Calculated properties

formula, space group, case, method, result
tetragonal TaO2, "I41/a, tetragonal", -, PBEsol, directionally averaged hole effective mass (harmonic mean) 1.611 m₀; highest phonon frequency at q = 0 for the cell used in the calculation 768.1 cm-1
ScAlSi2, P-3m1, -, HISS, atomic volume 17.6 Å^3/atom
FrNa2LiCu2P2, C2/m, at 1 GPa, B3PW91, photon energy at which the absorption coefficient reaches 10 μm⁻¹ 2.284 eV; optical reflectance for 589 nm light 29.86 %; real refractive index (589 nm) 3.391; extinction coefficient at 589 nm 0.241; real refractive index (193 nm) 1.480; extinction coefficient at 193 nm 1.714
rhombohedral Ba4RhAg3, "R-3m, rhombohedral", -, vdW-DF-C09, average DOS within approximately ±0.2 eV of the Fermi level 0.540 states/eV per atom